Calculated properties

Task: estimate the rVV10 result for Sb substituting for W in TiW2NbSe8 in P-6m2 (1 in 8).
Answer: energy of substitution 3.51 eV

Task: estimate the rVV10 result for the P_Te defect (site 3 of 3) in In4Ga2Te3Se3 in P3m1, no. 156 (1/9 substitution).
Answer: energy of substitution 0.93 eV